Relaxed structures from a DFT study of the C vacancy at the C core of the 90° Shockley partial in SiC (F-43m)

They can include metastable forms and reference structures, such as a clean host or a free molecule. Learned potentials proposed many of the starting structures, and made any amorphous part.

The defect in the dipole's cell (C287Si288, charge +1, net moment 1 μB), relaxed in r2SCAN:
575
Lattice="15.0888 -15.1411 0.0158 16.9147 15.1411 -0.0209 0 0 12.3218" pbc="T T T"
C 15.706 -12.925 0.019
Si 17.457 -12.287 0.016
C 12.059 -10.404 0.013
Si 13.841 -9.771 0.011
C 8.446 -7.873 0.014
C 13.824 -7.877 0.006
Si 6.599 -4.693 0.012
C 27.8 -2.869 0.039
C 6.522 -2.803 0.008
Si 2.868 -2.196 0.017
C 2.608 -0.309 0.04
C 14.307 -0.308 0.001
C 29.299 -0.324 0.015
Si 0.803 0.324 0.019
Si 27.483 0.298 0.015
Si 6.049 0.359 0.02
C 27.274 2.189 0.005
Si 23.563 2.778 0.016
Si 29.054 2.842 -0.001
Si 12.826 2.905 -0.005
C 18.159 4.733 -0.005
C 23.562 4.689 0.011
C 12.866 4.773 -0.001
Si 19.956 5.35 -0.001
Si 25.362 5.346 0.001
Si 14.629 5.385 -0.003
C 9.334 7.245 -0.011
C 19.968 7.249 0
C 14.631 7.265 0.003
Si 11.095 7.859 0.012
Si 16.398 7.893 -0.002
Si 21.757 7.886 0.004
C 11.061 9.739 0.036
C 16.355 9.781 0
C 21.729 9.787 -0.003
Si 12.809 10.386 0.016
Si 18.122 10.411 -0.003
C 18.02 12.3 -0.005
Si 14.445 12.926 0.007
Si 24.401 -2.494 0.055
Si 10.918 0.504 0.135
Si 24.525 0.163 1.223
Si 8.816 0.506 1.164
C 9.41 -2.729 1.448
C 20.029 -10.37 1.529
Si 16.507 -9.771 1.548
C 11.136 -7.873 1.547
C 16.49 -7.883 1.544
C 21.771 -7.885 1.531
Si 18.258 -7.255 1.54
Si 23.54 -7.298 1.543
Si 12.934 -7.243 1.548
C 18.29 -5.371 1.537
C 23.524 -5.439 1.544
C 7.549 -5.296 1.547
C 12.969 -5.344 1.545
Si 20.062 -4.764 1.538
Si 9.367 -4.656 1.508
Si 14.773 -4.723 1.543
C 20.163 -2.876 1.526
C 14.886 -2.83 1.543
Si 21.945 -2.298 1.541
Si 16.704 -2.201 1.533
Si 11.34 -2.146 1.524
C 22.433 -0.445 1.463
C 26.55 -0.368 1.543
C 16.969 -0.315 1.522
Si 18.808 0.307 1.496
Si 30.164 0.324 1.543
C 24.497 2.071 1.536
C 3.259 2.227 1.538
C 13.652 2.227 1.535
C 18.983 2.195 1.519
C 8.451 2.32 1.464
Si 20.82 2.788 1.519
Si 26.327 2.776 1.544
Si 4.982 2.9 1.518
Si 10.201 2.949 1.52
Si 15.43 2.855 1.534
C 15.496 4.743 1.536
C 20.86 4.695 1.533
C 26.265 4.693 1.538
C 10.219 4.8 1.532
Si 6.695 5.396 1.504
Si 11.987 5.389 1.537
Si 17.277 5.371 1.534
C 22.672 7.244 1.545
C 11.981 7.259 1.547
C 17.288 7.262 1.538
Si 13.742 7.886 1.542
Si 19.071 7.89 1.537
C 13.699 9.768 1.547
C 19.036 9.787 1.538
Si 15.454 10.405 1.54
Si 20.818 10.43 1.536
C 15.353 12.292 1.537
Si 17.099 12.935 1.533
C 16.875 14.826 1.532
C 13.052 -12.924 1.56
Si 14.817 -12.29 1.559
C 14.739 -10.401 1.552
Si 11.148 -9.783 1.555
Si 7.547 -7.228 1.558
Si 25.257 -4.806 1.595
C 3.819 -2.814 1.56
Si 26.913 -2.226 1.581
Si 5.606 -2.145 1.571
C 5.333 -0.258 1.616
C 11.763 -0.294 1.586
Si 3.477 0.342 1.57
Si 13.507 0.334 1.554
Si 22.666 5.318 1.556
C 25.186 -2.866 1.659
C 9.095 -0.274 2.892
Si 8.601 -2.101 3.021
C 19.645 -0.346 3.031
Si 21.5 0.236 2.979
Si 7.579 2.945 3.013
C 7.58 4.801 3.038
C 15.713 -12.924 3.099
Si 17.464 -12.287 3.098
C 12.06 -10.405 3.095
C 17.394 -10.403 3.088
Si 13.842 -9.771 3.092
Si 19.148 -9.765 3.08
C 8.444 -7.884 3.094
C 13.826 -7.879 3.086
C 19.128 -7.892 3.079
Si 15.609 -7.252 3.084
Si 20.889 -7.283 3.075
Si 10.239 -7.224 3.084
C 15.646 -5.362 3.08
C 20.896 -5.425 3.079
C 10.257 -5.298 3.07
Si 22.656 -4.855 3.09
Si 12.081 -4.698 3.085
Si 17.43 -4.735 3.077
Si 6.65 -4.637 3.093
C 22.656 -3.031 3.09
C 27.817 -2.87 3.097
C 12.167 -2.8 3.092
C 17.545 -2.846 3.07
C 6.643 -2.669 3.093
Si 2.861 -2.198 3.094
Si 14.028 -2.185 3.084
Si 19.339 -2.229 3.063
C 2.618 -0.307 3.094
C 14.309 -0.302 3.104
C 29.301 -0.318 3.064
Si 0.819 0.325 3.084
Si 16.12 0.328 3.074
Si 27.457 0.306 3.06
Si 10.868 0.35 3.088
C 21.713 2.121 3.068
C 11.018 2.242 3.055
C 16.295 2.216 3.068
C 27.266 2.196 3.085
C 5.823 2.35 3.069
Si 23.585 2.669 3.119
Si 18.098 2.84 3.06
Si 29.05 2.842 3.078
Si 12.792 2.861 3.069
C 23.575 4.628 3.093
C 12.845 4.745 3.075
C 18.164 4.734 3.069
Si 25.363 5.329 3.082
Si 9.341 5.401 3.067
Si 14.618 5.371 3.075
Si 19.963 5.352 3.07
C 9.333 7.259 3.073
C 14.623 7.255 3.079
C 19.978 7.259 3.074
Si 11.094 7.868 3.083
Si 16.393 7.887 3.077
Si 21.774 7.9 3.079
C 11.067 9.745 3.1
C 16.351 9.776 3.078
C 21.76 9.825 3.075
Si 12.814 10.388 3.086
Si 18.119 10.408 3.076
C 18.016 12.298 3.072
Si 14.452 12.933 3.072
Si 6.012 0.498 3.218
Si 24.301 -2.302 3.292
C 23.738 -0.677 4.172
Si 8.106 0.509 4.25
C 22.28 -0.535 4.501
C 8.44 2.32 4.547
C 13.044 -12.929 4.642
Si 14.814 -12.295 4.64
C 14.736 -10.405 4.633
C 20.028 -10.367 4.629
Si 11.154 -9.772 4.634
Si 16.505 -9.774 4.629
C 11.14 -7.867 4.624
C 16.486 -7.888 4.625
C 21.775 -7.884 4.615
Si 18.253 -7.261 4.62
Si 23.541 -7.288 4.631
Si 7.545 -7.233 4.633
Si 12.936 -7.243 4.625
C 18.278 -5.383 4.619
C 23.538 -5.432 4.636
C 7.548 -5.302 4.632
C 12.971 -5.347 4.62
Si 20.046 -4.783 4.619
Si 9.363 -4.66 4.622
Si 14.774 -4.726 4.619
C 20.111 -2.913 4.618
C 3.801 -2.833 4.628
C 14.888 -2.837 4.616
C 9.402 -2.732 4.618
Si 21.866 -2.367 4.62
Si 26.955 -2.257 4.646
Si 16.702 -2.203 4.609
Si 5.571 -2.146 4.631
Si 11.296 -2.149 4.647
C 26.736 -0.37 4.605
C 16.966 -0.318 4.601
Si 13.444 0.345 4.639
Si 18.779 0.31 4.575
Si 30.171 0.319 4.607
C 3.252 2.227 4.628
C 13.641 2.229 4.613
C 18.969 2.199 4.596
Si 20.798 2.802 4.594
Si 26.353 2.817 4.641
Si 4.978 2.906 4.622
Si 10.195 2.903 4.593
Si 15.428 2.851 4.607
C 15.494 4.741 4.613
C 20.852 4.704 4.607
C 26.283 4.716 4.625
C 10.215 4.771 4.601
Si 22.662 5.314 4.62
Si 6.697 5.395 4.59
Si 11.98 5.381 4.614
Si 17.276 5.367 4.61
C 22.671 7.241 4.616
C 11.977 7.255 4.621
C 17.286 7.258 4.615
Si 13.74 7.88 4.618
Si 19.069 7.885 4.614
C 13.7 9.759 4.62
C 19.031 9.779 4.614
Si 15.454 10.403 4.617
Si 20.812 10.419 4.613
C 15.356 12.292 4.612
Si 17.103 12.934 4.612
C 16.894 14.827 4.606
Si 25.287 -4.815 4.673
C 25.275 -2.965 4.721
C 5.159 -0.284 4.686
C 11.582 -0.265 4.689
Si 3.414 0.333 4.654
C 24.572 2.115 4.711
Si 25.015 0.268 5.058
C 7.824 -0.284 5.962
Si 19.316 -2.227 6.147
Si 8.317 -2.137 6.093
C 19.612 -0.343 6.103
Si 16.106 0.325 6.137
Si 21.457 0.255 6.067
Si 27.573 0.267 6.137
C 21.686 2.149 6.125
C 16.287 2.214 6.146
C 5.874 2.254 6.146
C 11.075 2.349 6.148
Si 18.089 2.84 6.139
Si 7.588 2.93 6.1
C 18.159 4.731 6.15
C 7.578 4.787 6.124
Si 19.956 5.348 6.15
Si 9.343 5.384 6.141
C 9.337 7.239 6.149
C 15.709 -12.926 6.183
Si 17.458 -12.287 6.179
C 12.054 -10.41 6.177
C 17.394 -10.399 6.17
Si 13.838 -9.774 6.174
Si 19.146 -9.748 6.162
C 8.442 -7.88 6.176
C 13.821 -7.88 6.168
C 19.133 -7.874 6.16
Si 15.605 -7.254 6.165
Si 20.901 -7.264 6.156
Si 10.24 -7.235 6.165
C 15.639 -5.363 6.162
C 20.921 -5.39 6.16
C 10.27 -5.324 6.15
Si 22.692 -4.798 6.177
Si 6.598 -4.695 6.171
Si 12.089 -4.711 6.16
Si 17.423 -4.737 6.158
C 22.746 -2.915 6.177
C 27.836 -2.907 6.18
C 6.521 -2.804 6.168
C 12.196 -2.819 6.157
C 17.527 -2.847 6.155
Si 2.868 -2.197 6.179
Si 14.034 -2.193 6.156
C 2.612 -0.31 6.204
C 14.305 -0.309 6.154
C 29.362 -0.334 6.157
Si 0.81 0.322 6.185
Si 6.048 0.359 6.181
C 27.268 2.162 6.182
Si 23.538 2.752 6.197
Si 29.047 2.837 6.169
Si 12.827 2.905 6.152
C 23.553 4.674 6.172
C 12.865 4.775 6.156
Si 25.354 5.335 6.163
Si 14.629 5.385 6.155
C 19.968 7.247 6.154
C 14.629 7.265 6.16
Si 11.097 7.856 6.169
Si 16.397 7.891 6.157
Si 21.758 7.88 6.156
C 11.073 9.72 6.193
C 16.353 9.779 6.159
C 21.729 9.784 6.154
Si 12.819 10.364 6.166
Si 18.121 10.409 6.156
C 18.02 12.299 6.156
Si 14.465 12.914 6.159
Si 24.515 -2.305 6.311
Si 10.92 0.503 6.294
C 25.095 -0.492 6.831
Si 8.817 0.504 7.324
C 26.594 -0.488 7.543
C 9.41 -2.729 7.608
C 22.153 -0.391 7.634
C 8.451 2.317 7.624
C 13.05 -12.933 7.724
Si 14.814 -12.294 7.722
C 14.736 -10.405 7.713
C 20.029 -10.372 7.69
Si 11.132 -9.798 7.716
Si 16.504 -9.773 7.709
C 11.128 -7.882 7.708
C 16.487 -7.886 7.704
C 21.772 -7.889 7.692
Si 18.256 -7.256 7.7
Si 23.541 -7.305 7.701
Si 7.544 -7.226 7.716
Si 12.928 -7.25 7.708
C 23.537 -5.457 7.708
C 18.284 -5.373 7.698
C 7.548 -5.295 7.707
C 12.963 -5.349 7.706
Si 20.055 -4.762 7.695
Si 9.366 -4.657 7.668
Si 14.766 -4.727 7.703
C 20.135 -2.876 7.688
C 3.818 -2.816 7.721
C 14.873 -2.834 7.703
Si 21.904 -2.282 7.692
Si 26.959 -2.327 7.731
Si 16.685 -2.204 7.693
Si 5.605 -2.146 7.732
Si 11.34 -2.147 7.684
C 11.765 -0.295 7.746
C 16.932 -0.317 7.682
Si 3.476 0.341 7.735
Si 13.51 0.333 7.713
Si 18.745 0.311 7.654
Si 30.164 0.316 7.706
C 3.259 2.226 7.7
C 13.653 2.226 7.694
C 18.962 2.198 7.679
Si 26.267 2.735 7.717
Si 20.791 2.807 7.68
Si 4.982 2.899 7.679
Si 10.202 2.946 7.68
Si 15.432 2.853 7.693
C 15.497 4.743 7.696
C 20.848 4.708 7.692
C 26.243 4.67 7.701
C 10.22 4.795 7.692
Si 22.654 5.332 7.71
Si 6.695 5.394 7.664
Si 11.988 5.384 7.697
Si 17.278 5.368 7.694
C 11.984 7.25 7.707
C 17.288 7.261 7.698
C 22.667 7.252 7.701
Si 13.742 7.88 7.704
Si 19.07 7.888 7.696
C 13.702 9.759 7.712
C 19.035 9.785 7.698
Si 15.455 10.4 7.703
Si 20.817 10.428 7.695
C 15.357 12.286 7.702
Si 17.101 12.932 7.698
C 16.876 14.823 7.701
Si 25.281 -4.842 7.767
C 5.332 -0.259 7.778
C 24.374 2.112 7.791
C 25.255 -3.001 7.852
Si 23.892 0.242 8.006
C 9.097 -0.275 9.053
C 17.392 -10.405 9.249
Si 19.147 -9.767 9.24
C 13.82 -7.885 9.247
C 19.126 -7.894 9.239
Si 15.604 -7.256 9.244
Si 20.887 -7.286 9.232
Si 10.236 -7.224 9.244
C 15.639 -5.366 9.241
C 20.892 -5.427 9.234
C 10.256 -5.298 9.231
Si 22.654 -4.863 9.231
Si 12.079 -4.699 9.246
Si 17.421 -4.738 9.236
C 22.659 -3.037 9.222
C 17.524 -2.849 9.231
Si 14.024 -2.186 9.248
Si 19.307 -2.227 9.222
Si 8.602 -2.101 9.182
C 19.542 -0.339 9.207
C 29.253 -0.331 9.213
Si 10.871 0.349 9.249
Si 16.113 0.326 9.246
Si 21.327 0.265 9.162
Si 27.382 0.271 9.182
C 11.019 2.241 9.216
C 16.292 2.215 9.234
C 21.657 2.152 9.24
C 27.24 2.167 9.237
C 5.823 2.347 9.23
Si 18.092 2.841 9.229
Si 29.033 2.825 9.233
Si 7.579 2.941 9.173
Si 12.793 2.859 9.231
C 12.846 4.743 9.238
C 18.162 4.735 9.233
C 7.579 4.796 9.198
Si 25.352 5.337 9.243
Si 9.342 5.392 9.227
Si 14.618 5.369 9.238
Si 19.959 5.356 9.236
C 9.335 7.246 9.233
C 14.622 7.254 9.244
C 19.977 7.262 9.237
Si 16.393 7.886 9.241
Si 21.771 7.906 9.24
C 16.349 9.775 9.244
C 21.76 9.828 9.235
Si 18.118 10.407 9.239
C 18.014 12.296 9.238
Si 14.452 12.922 9.238
C 15.712 -12.927 9.261
Si 17.463 -12.289 9.259
C 12.049 -10.419 9.254
Si 13.834 -9.78 9.251
C 8.442 -7.879 9.255
Si 6.65 -4.635 9.254
C 27.828 -2.893 9.285
C 12.165 -2.801 9.255
C 6.643 -2.668 9.254
Si 2.859 -2.2 9.257
C 2.613 -0.309 9.26
C 14.305 -0.303 9.271
Si 0.81 0.323 9.252
Si 23.518 2.776 9.304
C 23.544 4.69 9.272
Si 11.101 7.844 9.253
C 11.082 9.702 9.275
Si 12.818 10.366 9.26
Si 24.33 -2.354 9.365
Si 6.012 0.497 9.38
C 23.807 -0.531 9.807
Si 8.108 0.508 10.411
C 22.302 -0.525 10.528
Si 21.869 -2.348 10.723
C 8.44 2.319 10.709
Si 6.695 5.39 10.749
C 13.037 -12.933 10.796
Si 14.809 -12.299 10.797
C 14.733 -10.408 10.792
C 20.027 -10.369 10.789
Si 11.153 -9.773 10.792
Si 16.502 -9.776 10.788
C 11.14 -7.867 10.784
C 16.484 -7.889 10.784
C 21.771 -7.89 10.774
Si 18.251 -7.262 10.778
Si 23.54 -7.302 10.784
Si 7.544 -7.226 10.795
Si 12.935 -7.243 10.785
C 18.276 -5.381 10.776
C 23.532 -5.445 10.785
C 7.548 -5.297 10.793
C 12.971 -5.347 10.781
Si 25.284 -4.85 10.819
Si 20.042 -4.78 10.767
Si 9.364 -4.658 10.783
Si 14.773 -4.726 10.782
C 20.114 -2.903 10.761
C 3.801 -2.833 10.79
C 14.888 -2.836 10.781
C 9.403 -2.73 10.78
Si 26.941 -2.252 10.812
Si 16.7 -2.203 10.778
Si 5.571 -2.146 10.792
Si 11.297 -2.149 10.81
C 26.664 -0.366 10.791
C 5.159 -0.284 10.847
C 16.961 -0.318 10.784
Si 3.414 0.333 10.815
Si 13.444 0.345 10.806
Si 18.771 0.313 10.768
Si 30.123 0.316 10.771
C 3.252 2.226 10.788
C 13.641 2.228 10.777
C 18.962 2.202 10.774
C 24.545 2.16 10.843
Si 20.786 2.812 10.774
Si 26.343 2.82 10.792
Si 4.977 2.904 10.782
Si 10.196 2.901 10.755
Si 15.428 2.851 10.774
C 15.494 4.74 10.777
C 20.847 4.714 10.781
C 26.278 4.719 10.78
C 10.215 4.769 10.764
Si 22.65 5.348 10.796
Si 11.982 5.375 10.781
Si 17.277 5.367 10.775
C 11.98 7.247 10.794
C 17.287 7.258 10.779
C 22.665 7.261 10.785
Si 13.741 7.879 10.788
Si 19.069 7.885 10.779
C 13.699 9.761 10.799
C 19.032 9.779 10.777
Si 15.452 10.405 10.786
Si 20.812 10.42 10.776
C 15.348 12.296 10.785
Si 17.096 12.935 10.779
C 16.864 14.826 10.769
C 25.253 -2.969 10.853
C 11.582 -0.264 10.853
Si 24.888 0.268 11.016
C 7.825 -0.283 12.123
Si 21.611 0.236 12.208
C 17.392 -10.4 12.33
Si 19.144 -9.751 12.322
C 19.128 -7.879 12.319
Si 15.608 -7.252 12.326
Si 20.893 -7.276 12.314
Si 10.244 -7.23 12.325
C 15.644 -5.36 12.323
C 20.901 -5.405 12.313
C 10.273 -5.321 12.311
Si 22.663 -4.848 12.317
Si 12.091 -4.708 12.321
Si 17.43 -4.735 12.319
C 22.681 -2.967 12.297
C 12.198 -2.817 12.32
C 17.546 -2.844 12.317
Si 14.037 -2.191 12.321
Si 19.345 -2.226 12.306
Si 8.318 -2.136 12.255
C 19.698 -0.346 12.27
Si 16.111 0.327 12.313
C 21.726 2.141 12.286
C 16.288 2.215 12.315
C 5.874 2.254 12.307
C 11.074 2.35 12.31
Si 18.09 2.842 12.312
Si 7.588 2.931 12.261
C 7.578 4.788 12.284
Si 9.342 5.385 12.303
